## PdRaCl6 (R-3m)
r2SCAN+rVV10 shifted to the HSE06 gap results
n(0): 2.32
ε_inf: 5.36
refractive index n (λ = 589 nm): 2.76
long-wavelength Δn: 0.157
Δn at 589 nm: 0.275
direct optical absorption onset E_onset at 1 μm⁻¹: 2.25 eV

## TaCaNa5P4 (Cc)
r2SCAN shifted to the HSE06 gap results
n(0): 2.52
ε_inf: 6.37
refractive index n (λ = 589 nm): 2.96
long-wavelength Δn: 0.075
Δn at 589 nm: 0.171
direct optical absorption onset E_onset at 1 μm⁻¹: 2.35 eV

## double perovskite ReLa2LiO6
r2SCAN shifted to the HSE06 gap results
n(0): 2.31
ε_inf: 5.31
refractive index n (λ = 589 nm): 2.03
long-wavelength Δn: 0.117
Δn at 589 nm: 0.672
direct optical absorption onset E_onset at 1 μm⁻¹: 1.65 eV

## Hg2P2O7·2H2O (P-1)
r2SCAN shifted to the HSE06 gap results
n(0): 1.74
ε_inf: 3.01
refractive index n (λ = 589 nm): 1.76
long-wavelength Δn: 0.043
Δn at 589 nm: 0.047
Abbe's number: 39

## PaKRb2S4 (P2/m)
r2SCAN+rVV10 shifted to the HSE06 gap results
n(0): 2.07
ε_inf: 4.27
refractive index n (λ = 589 nm): 2.17
long-wavelength Δn: 0.194
Δn at 589 nm: 0.238
Abbe's number: 12

## Y3Mg2VS8 (R-3m)
r2SCAN shifted to the HSE06 gap results
n(0): 2.24
ε_inf: 5.02
refractive index n (λ = 589 nm): 2.37
long-wavelength Δn: 0.066
Δn at 589 nm: 0.136
direct optical absorption onset E_onset at 1 μm⁻¹: 2.39 eV

## MnSe (P4/nmm)
r2SCAN+rVV10 shifted to the HSE06 gap results
n(0): 2.51
ε_inf: 6.32
refractive index n (λ = 589 nm): 2.72
long-wavelength Δn: 0.282
Δn at 589 nm: 0.380
Abbe's number: 8.3
observed: MnSe (cubic, Fm-3m): refractive index = 2.697; MnSe (α, Fm-3m): electronic permittivity = 8 (between 0.1 and 1.0 eV, infrared reflectivity dispersion analysis)

## RhPdGeO6 (P42nm)
r2SCAN shifted to the HSE06 gap results
n(0): 3.27
ε_inf: 10.7
refractive index n (λ = 589 nm): 2.26
long-wavelength Δn: 0.169
Δn at 589 nm: 0.731
direct optical absorption onset E_onset at 1 μm⁻¹: 1.56 eV